Compound	Method	Remark	Migration energy of the substitutional sulfur–ruthenium vacancy complex [eV]	Migration barrier of the S interstitial or interstitialcy [eV]
S diffusion in bulk hcp Ru	DFT-r2SCAN	this method missed its lab check	1.63	0.90